DFT results

| Compound | Case | Method | Remark | Isotropic hyperfine interaction with the ²⁹Si nucleus [MHz] | b(²⁹Si) (A∥ = a + 2b) [MHz] |
|---|---|---|---|---|---|
| Si | gold–carbon complex (Au_Si–C_i), charge 0, spin 3/2, about Cs symmetry, nucleus: Si with 1 C at 1.83 Å, 3 Si at 2.32 to 2.50 Å and 1 Au at 2.48 Å, 1.83 Å from the atom with the most spin | r²SCAN on HSE06 geometries | a state with opposed spins is lower; the ground state is unsure; the isotropic part lacks core polarization | 10.1 | -5.57 |